First-principles data

ωB97X-D3(BJ) run on gaseous SbH3⁻, doublet, anion of: antimony trihydride (remark: the ion is at best metastable) finished: shortest center-to-ligand Sb-H distance = 1.715 Å, max. central atom-ligand distance d(Sb-H) = 1.874 Å, smallest angle subtended at antimony by two bonded hydrogen atoms = 84 °, widest angle at antimony between two Sb–H bonds = 134 °
ωB97X-D3(BJ) run on gaseous SbH2(NHMe)⁻, doublet, anion of: dihydrido(methylamido)antimony (remark: the ion is at best metastable) finished: shortest center-to-ligand Sb-H distance = 1.723 Å, max. central atom-ligand distance d(Sb-H) = 1.809 Å, Sb–N distance = 2.265 Å, θ_H-Sb-H = 85 °, smallest H–Sb–N bond angle = 81 °, largest angle subtended at Sb by H and N = 135 °